formula	space group	case	theory	remark	calculated Eg [eV]
MgZnS2	I-42d	-	HSE	-	3.89
monoclinic C2Mg	C2/m, monoclinic	-	HSE12s	-	3.70
monoclinic GaInS2	C2/m, monoclinic	-	HSE06+D3(BJ)	-	2.07
PtTeS4	P-1	-	HSEsol	doubtful	0.57
tetragonal MgRh5Zn4	P4/mmm, tetragonal	-	HISS	-	0.00
(100)-oriented tetragonal CoCrRh2 surface	I4/mmm, tetragonal	5.6 Å film	PBEsol+DMFT	-	0.00
NbCoP	P-62m	(10-10) surface, 5.2 Å film	GGA-PBEsol	-	0.00
HfSSe	Cm	-	LDA	-	0.53
(10-10)-oriented trigonal MoTa2W9 surface	P-3m1, trigonal	3.9 Å film	HSE	-	0.00
orthorhombic K3NbO2Se2	Fmm2, orthorhombic	-	DSH	-	5.20
Co2PtSi2	-	(100) film, about 13 Å thick (on the ordered crystal's own axes)	HSE	-	0.00
Al3O6Y	-	(100) film, about 10 Å thick (on the ordered crystal's own axes), with Lu for the outermost Al	HISS	-	1.86